crystal, symmetry, case, method, minimum pitch between two waveguides at 2000 nm [nm]
CuAsSe2, Pnma, "gap: HSE06, wavelength: 2000, height: 310", "MPB, on r2SCAN+rVV10 with the gap of HSE06", 969